Simulation summary

| compound | symmetry | case | method | mean atomic volume [Å3/atom] |
|---|---|---|---|---|
| monoclinic Hf4CN2 | C2/c | - | r2SCAN | 13.6 |
| hexagonal Ni12Y2Ge7 | P-6 | NSP calculation | r2SCAN+rVV10 | 13.3 |